GGA-PBE predicts that Sn on the Mg site (Sn_Mg) in Mg2Pt [Fm-3m, No. 225] (1/16 substitution) (remark: doubtful) has a substitutional energy of 0.03 eV.